1. KHICl in Pm: r²SCAN+rVV10 nearest-neighbour bond length d(H–Cl) 1.35 Å, nearest-neighbour bond length d(H–I) 2.28 Å, nearest-neighbour bond length d(K–Cl) 3.24 Å
2. LaRhSn in P-62m: r2SCAN meta-GGA nearest-neighbour bond length d(Rh–Sn) 2.80 Å, nearest-neighbour bond length d(La–Rh) 3.10 Å